formula & space group & system & functional & remark & formation energy [eV per atom] \\
\hline
orthorhombic ordered AlP$_{0.5}$Sb$_{0.5}$ & #26 & - & r2SCAN & - & -0.4 \\
orthorhombic copper cadmium germanium selenide & - & - & PBEsol & - & -0.3 \\
monoclinic Ag4 Cu3 Pt1 & #12 & - & r2SCAN & - & 0.1 \\
tetragonal Ag1 Cu9 & #123 & - & HSE06 & doubtful: it includes the strain energy of another functional's geometry & 0.0 \\
cubic Bi1 Cs1 I6 In1 Rb1 & #216 & - & r2SCAN & - & -1.2 \\
NbReS4 & P-1 & sheet, 1 layer & PET-OMAD-S (machine-learned potential) & doubtful: it includes the strain energy of another functional's geometry & -0.8 \\
WSi4C5 & R3m & - & rev-vdW-DF2 & doubtful: it includes the strain energy of another functional's geometry & -0.1 \\
Rb4TeSSe4 & Cm & - & PBEsol & - & -0.8 \\